Task: estimate the r2SCAN+rVV10 result for Si0.5Ba0.25P0.25O1.875 glass (remark: a learned potential made the glass; this method failed its lab check; its conductivities tend to be low).
Answer: Allen–Feldman κ at 600 K 0.602 W m⁻¹ K⁻¹